According to r2SCAN+D3(BJ), a (100)-oriented Mg2ScZn surface (I4/mmm) (11.3 Å thick film) has a workfunction of 3.7 eV.
At the HISS level, a (010)-oriented Y6SbTe3S2 surface (C2/m) (6.2 Å thick film) shows a workfunction of 2.6 eV.